First-principles data

Crystal, Case, Theory, Remark, est. post-escape outward K.E. of ZrCl2O (recoil energy 20.5 eV) [eV]
"monoclinic-phase ZrO2 (-111), bare prior to replacing O with 2 Cl (3.0 per square nanometre)", "recoil ejection of Zr from the surface, kick along the outward normal to Zr, 4 Zr-O and 2 Zr-Cl bonds to the surface, 2.35 Å below the highest atom, 1.33 nm² cell at 0 K", r²SCAN molecular dynamics, "not checked against measurements; may be off, as the trajectory didn't conserve energy well; the free atom's calculated spin isn't the real one's", 0.42